Computed values

crystal, space group, case, theory, remark, defect formation enthalpy ΔH_f [eV]
GaInSSe, "Pmn2_1, No. 31", "v_Ga⁰ defect, 32-atom supercell, elemental reference states", HSE06, doubtful: it includes the strain energy of another functional's geometry, 3.76